First-principles data

The reaction O-H* + O-Hf(C5H5)(NMe2)2* → (O)2Hf(C5H5)(NMe2)* + HNMe2 (later ligand exchange; following O-H* + HfCp(NMe2)3 → O-Hf(C5H5)(NMe2)2* + HNMe2; the grafted Hf is bonded to one O of the surface) on a-Ta<sub>2</sub>O<sub>5</sub> (4.7 OH/nm²) (1.27 nm² cell) was studied in RPBE//r²SCAN+rVV10 (remark: r2SCAN+rVV10 missed its lab check on barriers; a lower path may exist; one patch of a glass that a learned potential made; the starting surface has a lower form), where its activation energy equals 0.04 eV, its activation barrier for the reverse reaction, starting from the adsorbed products equals 0.98 eV and its effective activation barrier E<sub>eff</sub> (maximum height of any state above any preceding state, desorption included) equals 0.08 eV.
Within binary-encounter-Bethe (BEB) theory on G0W0 levels//ωB97X-D3(BJ), gaseous Hf(vinyl)(NMe2)3 (name: tris(dimethylamido)(vinyl)hafnium) (remark: not checked against measurements) is found to have a total cross section for ionization by electron impact at 10 eV of 1.13 Å², a total cross section for ionization by electron impact at 12 eV of 3.06 Å², a total cross section for ionization by electron impact at 15 eV of 6.83 Å², a total cross section for ionization by electron impact at 20 eV of 15.0 Å², a total cross section for ionization by electron impact at 30 eV of 26.5 Å² and a total cross section for ionization by electron impact at 50 eV of 35.5 Å².
Na_i at the 30° Shockley partial in cubic carbon in Fd-3m (Burgers vector 1/6⟨112⟩, line along ⟨110⟩, glide plane (111), core structure: glide set, with its core atoms paired along the line, one defect per 10.1 Å of line) was studied in dielectric-dependent r²SCAN hybrid on r²SCAN geometries (remark: the same calculation in r2SCAN missed its lab check in Si), where its dislocation binding energy of the defect with charge +1, positive if attractive equals 9.24 eV.
a rearranged form of bare monoclinic ZrO2(001), after replacing 8.4 O per nm² by S (1.07 nm² cell) was studied in r²SCAN+rVV10 (remark: a rebuilt layer, which a real surface needn't reach), where its energy of the highest occupied electronic state in the slab's upper half, with the vacuum level at zero equals -7.17 eV and its local LUMO energy in the slab's upper half (vacuum level as zero) equals -5.03 eV.
Within HSE06-D3(BJ)//r²SCAN+rVV10 with a CCSD(T) cluster correction, the etch step (*O)3Si(CH3) + HF(g) + HF(g) → (*O)2SiF(CH3) + *OH + HF(g) (HF breaking the Si-O back bond, with a second HF as the proton's relay) on Si-CH<sub>3</sub>-terminated α-cristobalite SiO<sub>2</sub>(101) at 4.9 groups nm⁻² (1.63 nm² cell) (remark: r2SCAN+rVV10 missed its lab check on barriers; a higher saddle may lie on the way; the saddle covers only a later part of the step) is found to have an activation energy from the adsorbed state of 1.39 eV and a TS energy relative to isolated reactants of 0.62 eV.
The complex formed by C on the O site and Sr on the Hf site in ordered Hf<sub>0.5</sub>Zr<sub>0.5</sub>O<sub>2</sub> in Pc (polar orthorhombic phase, Hf and Zr in alternate (001) planes, charge +1, spin 1/2, on the O site with 2 Hf and 2 Zr at a mean 2.19 Å, about C1 symmetry, nucleus: Zr with 6 O at 2.03 to 2.31 Å and 1 C at 2.28 Å, 2.28 Å from the atom with the most spin) was studied in HSE (remark: this charge is never the stable one), where its e²qQ/h (⁹¹Zr) equals 64.0 MHz, its η<sub>Q</sub> equals 0.68, its Voronoi atomic spin population ρ equals 0.094 electrons, its net s-electron spin within the atom's projector augmented-wave sphere equals 0.011 electrons, its local p-channel spin population (PAW-sphere projection) equals 0.006 electrons and its integrated d spin density inside the atomic PAW sphere equals 0.063 electrons.
A C atom (in a molecule with no bond to the surface; bonded to 2 H and 2 C; one of 2 alike) of intact adsorbed BuOH on hydroxylated α-Al<sub>2</sub>O<sub>3</sub>(0001) surface with 15.3 bridging OH groups per nm² (coverage 0.73 per nm²) was studied in PBEsol ΔSCF on r²SCAN+rVV10 geometries, where its binding energy E<sub>b</sub> of the carbon 1s level with respect to the vacuum level of the surface without adsorbates (calibrated to one measured line) equals 289.57 eV.
An N atom (in C2H6N; bonded to 2 C, and to Ta of the surface) of reacted Sn(NMe2)4 (split into C6H18N3Sn (on Ta) and C2H6N (on Ta)) on bare cubic TaN(100), distorted (coverage 0.65 per nm²) was studied in RPBE ΔSCF on r²SCAN+rVV10 geometries (remark: not checked against measurements; the thin slab distorts; the surface is metastable, as it has a lower form; the slab is probably too thin, so it may be 0.4 eV off; other products may be lower), where its Fermi-referenced nitrogen 1s binding energy plus the adsorbate-free surface's work function, minus the 1s binding energy of nitrogen bonded to 2 C and Sn in gaseous Sn(NMe2)4 equals -1.89 eV.
Within r²SCAN on HSE06 geometries, B on N's site next to N on B's site in h-BN in P63/mmc (at the measured lattice, charge -1, spin 1/2, about C1 symmetry, nucleus: N with 3 B at 1.43 to 1.47 Å, 2.6 Å from the atom with the most spin) (remark: this charge is never the stable one; in a test radical the isotropic part was over 25% off the all-electron value) is found to have an isotropic part of the nitrogen-14 hyperfine tensor of -3.12 MHz and a ¹⁴N anisotropic hyperfine constant b (A∥ = a + 2b) of -0.46 MHz.
The reaction Si-O + NH3 → Si-NH2 + H-O of one molecule with one Si-O bond in non-crystalline La<sub>2</sub>Si<sub>2</sub>O<sub>7</sub> (at one 1.71 Å bond picked as typical, with the attacked Si bonded to 4 O, and the leaving O to 2 Si and 1 La at angles of 88° and 127° to the bond) was studied in rev-vdW-DF2 on r²SCAN+rVV10 geometries (remark: barely checked against measurements; a learned potential made the glass; other bonds change too; probably about 0.2 eV too low, to judge by coupled cluster on molecules; the search is unsure in glasses with a metal; the highest of 2 saddles; includes a lasting rearrangement of the glass; a higher saddle may lie on the way), where its E<sub>TS</sub> (vs. free gas + empty glass) equals 2.04 eV.
Within ωB97M-V/C-PCM//B3LYP-D4, the breaking of the Sn-O bond by HCl(aq) in tin silicate modeled as the cluster SnF<sub>3</sub>-OSi(OH)<sub>3</sub> (3 further explicit waters, etchant at 1 mol/L, its parts already together, a path on which the metal first binds the new group) (remark: this method missed its lab check; includes the metal's uptake of water; the metal may hold too few waters; forms with a further bridge, which can be much lower, were left out) is found to have a Gibbs energy change ΔG for forming the prereaction complex from the separated reactants at 25 °C of -110.0 kJ mol⁻¹, a relative Gibbs energy of TS1 (Sn-Cl formation, 25 °C, separated reactants taken as zero) of -68.8 kJ mol⁻¹, a Gibbs free energy at 25 °C of intermediate Int1 (after the metal binds a new ligand other than water, before bond cleavage) referenced to the infinitely separated reactants of -145.3 kJ mol⁻¹, a ΔG‡(TS2, H transfer) measured from the separated reactants at 25 °C of -137.3 kJ mol⁻¹, a G<sub>rel</sub> of intermediate 2 after coordination of a new non-water ligand to the metal and before bond cleavage (25 °C, reference: separated reactants) of -142.2 kJ mol⁻¹ and a Gibbs free energy change from the isolated reactants to transition state 3 (tin–oxygen bond scission) at 25 °C of -102.9 kJ mol⁻¹.
Ga diffusion by exchange with a vacancy in cubic Mo<sub>3</sub>Al intermetallic in Pm-3n (starting from Ga on Mo's site and a vacancy of Mo, whose lowest pair has Ga moved to Al's site) was studied in optB86b-vdW on r²SCAN geometries (remark: the same calculation in r2SCAN missed its lab check; an upper bound), where its activation energy of diffusion at a fixed vacancy concentration equals 2.13 eV.